Computed values

bare monoclinic HfO2(001), surface Hf atom (bonded to 6 O; 0.9 Å below the adsorbate-free surface's top heavy atom) beside intact adsorbed Ru(EtCp)2, coverage 0.95 per nm² by r²SCAN on r²SCAN+rVV10 geometries (remark: the surface is metastable, as it has a lower form; partly dissociated, with a bond stretched by over 18%; a bond of the surface opens; less sure, as electrons probably drifted into a level that the hole pulls down) → Bader charge of Hf (with the core hole, counting its charge) 2.75 e